formula & system & functional & remark & quadrupole coupling C_Q of ⁶⁷Zn [MHz] \\
\hline
low-density a-InGaZnO$_{4}$ model with ρ = 5.53 g·cm⁻³ & Zn atom (bonded to 4 O; 2.51 Å from the defect) at interstitial H (charge -1; as a hydroxyl; nearest metals Zn at 2.5 Å, Ga at 2.6 Å, In at 2.7 Å, Zn at 2.8 Å and Ga at 3.0 Å) & HSE06 on r2SCAN geometries & such values missed their lab check; a learned potential made the glass; the structure isn't a minimum in HSE06; metals trap two of the electrons, and in HSE06 such forms are almost never as stable as charge +1; includes a lasting rearrangement of the glass & -14.2 \\